Calculated properties

NiAgCu$_2$In$_2$ [P3m1, #156], (11$\bar{2}$0) face, 8.8 Å film / optPBE-vdW / work function Φ 4.54 eV
FrCuO$_2$ [Cmcm, #63], (100) face, 8.2 Å film / HSE06 hybrid DFT / CBM depth below vacuum 2.11 eV
Sc$_4$AgZnGa$_2$ [R$\bar{3}$m, #166], $\mathrm{V_{Sc}}^{0}$ center (8-fold site), 32-atom cell, from the pure elements / HSE06 hybrid DFT (remark: doubtful: it includes the strain energy of another functional's geometry) / ΔE$_f$ 1.91 eV
CeTiGe [I4/mmm, #139], (001) face, 7.9 Å film / WC / total magnetic moment per atom 0.41 Bohr magnetons per atom
V$_7$Sn [I4/mmm, #139], (100) face, 4.3 Å film / DFT-LDA / work function Φ 4.69 eV
ordered YAgSe$_{0.5}$S$_{0.5}$Te [Cm, #8] / DFT (PBEsol) / average volume per atom 25.4 Å³ per atom
ordered Hf$_{0.5}$Zr$_{0.5}$SnSe$_4$ [P3m1, #156], $\mathrm{Sb_{Sn}}$ center (site 1 of 2), 1 in 6 / HSE06+D3(BJ) / computed largest spacing between adjacent energy levels near the Fermi level 0.316 eV / computed gap between the highest occupied and lowest unoccupied levels 0.000 eV
FeCoGaSi [F$\bar{4}$3m, #216], $\mathrm{V_{Ga}}^{0}$ center, 32-atom cell / DFT-LDA / density of electronic states g(E) within roughly 0.4 eV on either side of the Fermi level 0.449 states/eV per atom
lithium monoarsenide [P2$_1$/c, #14], (001) face, 9.4 Å film / WC / CBM depth below vacuum 3.03 eV
ordered CsCuS$_{0.5}$Se$_{0.5}$ [Amm2, #38] / DFT (PBEsol) (remark: doubtful) / hole effective mass (harmonic mean over directions) 0.504 m₀
Fe4Ga3Ge [P4/mmm] / BEEF-vdW / density of electronic states g(E) within roughly 0.4 eV on either side of the Fermi level 1.020 states/eV per atom / spin polarisation of the electronic states near the Fermi level -39.04 % / maximum local spin moment 0.737 μ_B
NbNi$_2$Al [P4/mmm, #123], (110) face, 9.8 Å film / r2SCAN meta-GGA / E$_{surf}$ 2.14 J/m²